Simulation summary

Calculations on C₁₂H₁₆O₃ (space group P1̄, triclinic) with r2SCAN+rVV10 yield an electron mass (at 18° from the normal to the bc plane) of 8.6 m_e, an electron mass (at 15° from the normal to the ac plane) of 13 m_e and an electron mass (at 11° from c) of 25 m_e.

Calculations on triclinic CaGe₂O₅ with r2SCAN yield an electron mass (at 34° from b) of 0.35 m_e, an electron mass (at 35° from the normal to the ab plane) of 0.36 m_e and an electron mass (at 16° from the normal to the bc plane) of 0.40 m_e.

With r2SCAN, we obtain for Ni₂GeSe₄ (space group Pnma, orthorhombic) an electron mass (along b) of 1.4 m_e, an electron mass (along c) of 2.9 m_e and an electron mass (along a) of 7.7 m_e.

With r2SCAN+U, we obtain for MnCuSbO₆ (space group P4₂nm, tetragonal) an electron mass (in the ab plane) of 3.3 m_e and an electron mass (along c) of 3.7 m_e.

With r2SCAN, we obtain for W₂Tl₃NaO₈ (space group P3̄m1, trigonal) an electron mass (in the ab plane) of 0.94 m_e and an electron mass (along c) of 0.50 m_e.

With r2SCAN, we obtain for Sr2SiS8O28 (space group P21/c) an electron mass (at 18° from [10−1]) of 0.76 m_e, an electron mass (along b) of 0.78 m_e and an electron mass (at 19° from [101]) of 0.81 m_e.

With r2SCAN+rVV10, we obtain for HfU₂Rb₂Se₆ (space group C2/m, monoclinic) an electron mass (along b) of 0.34 m_e, an electron mass (at 15° from the normal to the bc plane) of 0.91 m_e and an electron mass (at 15° from c) of 2.0 m_e.

With r2SCAN+rVV10, we obtain for Zn₂BiKCl₈ (space group R3̄, rhombohedral) an electron mass (in the ab plane) of 0.81 m_e and an electron mass (along c) of 3.7 m_e.